Computed values

Formula  Symmetry  Theory  Result
Ca₆Ag₆SbAsP₄  No. 174  r²SCAN  maximum phonon frequency at Γ (simulation cell) 259.8 cm-1; E_mix (ref. Ca₃Ag₃AsP₂ and Ca₃Ag₃SbP₂, both P6̄2m) 4.241 meV/atom
Cs2SnCl2I4  I4/mmm  r²SCAN  maximum phonon frequency at Γ (simulation cell) 272.5 cm-1